Calculated properties

alpha-quartz silica (space group P3₂21) / LDA (remark: doubtful: it includes the strain energy of another functional's geometry) / formation energy -3.17 eV per atom; vs expt.: formation enthalpy -910.7 kJ/mol (alpha quartz, single crystal, 298.15 K)
YSc3B4O12 (space group R32) / LDA (remark: doubtful) / electron effective mass 5.41 electron masses